rhombohedral ordered Si0.875Ge0.125 (space group No. 146) by LDA => energy of mixing from Ge and Si in the R-3 structure 7.361 meV/atom
triclinic ordered Si0.5Ge0.5 (space group No. 1) by Tersoff (force field) => energy of mixing from Ge and Si in the R-3 structure 9.334 meV/atom
SiGe7 (space group R3) by Tersoff (force field) => energy of mixing from Ge and Si in the R-3 structure 12.87 meV/atom